- gaseous PdCpF⁻, doublet, anion of: (cyclopentadienyl)fluoropalladium: ωB97X-D3(BJ) length of the shortest bond between central Pd and ligand C 2.187 Å, max. central atom-ligand distance d(Pd-C) 2.942 Å, R_Pd–F 2.032 Å, angle between the Pd–Cp centroid vector and the Pd–F bond 155 °